Computed values

Within rev-vdW-DF2//r2SCAN+rVV10, the reaction O-H* + Ta(NMe2)5 → O-Ta(NMe2)4* + HNMe2 (first ligand exchange) on hydroxylated (101) surface of α-cristobalite SiO2, 4.9 OH nm⁻², all single silanols (1.63 nm² surface cell) (remark: not checked against measurements) is found to have a precursor-state adsorption energy before reaction (negative = bound) of -0.79 eV, a reaction energy from separated reactants to separated products of -1.02 eV, a ΔE_rxn from the separated reactants to the separated products, at the most favourable site found of -1.42 eV, a reaction energy to the adsorbed product state, referenced to the separated reactants, before desorption of -1.64 eV and a ΔE_des of the gaseous product of 0.62 eV.
The reaction Si3H8(g) + H* → SiH3* + Si2H6(g) (exchange with a surface group; the molecule's Si atom gives one of its own H atoms to the leaving group, and takes the surface's) at a surface Si atom at a step's edge on Si(001)-(2×1):H with non-rebonded SB steps (4.73 nm² surface cell) was studied in HSE06-D3(BJ)//r2SCAN+rVV10 (remark: not checked against measurements), where its precursor-state adsorption energy before reaction (negative = bound) equals -0.53 eV, its reaction energy from separated reactants to separated products equals -0.19 eV, its reaction energy to the adsorbed product state, referenced to the separated reactants, before desorption equals -0.57 eV and its ΔE_des of the gaseous product equals 0.38 eV.